[HSE06 hybrid DFT] MgMnB4 (#55): theoretical band gap = 0.36 eV
[r2SCAN meta-GGA] CuGa6AsS5 (#157): theoretical least direct gap = 1.28 eV
[r2SCAN meta-GGA] beryllium telluride (BeTe) (#186): density = 5.01 g/cm³, energy above competing phases = -463 meV/atom, cohesive energy = 3.50 eV/atom; vs lab value: BeTe (F-43m): cohesive energy = 661 kJ/mol (heats of formation); BeTe (zincblende, F-43m): density = 5.09 g/cm³ (calculated (X-ray) density)
[HSE06 hybrid DFT] KGaSb4 (Pnma): theoretical band gap = 0.76 eV
[r2SCAN meta-GGA] MgZnSbI (#164): shear modulus = 10 GPa, Young's modulus = 26 GPa
[r2SCAN meta-GGA] LiCa4GaAs4 (#8): shear modulus = 30 GPa, Young's modulus = 74 GPa
[GGA-PBEsol] ScHfIr4BeAl (#123): shear modulus = 107 GPa, Young's modulus = 277 GPa
[r2SCAN+rVV10] InAl2BiSb2 (#115), (1 1 6)-oriented surface: surface energy = 0.62 J/m2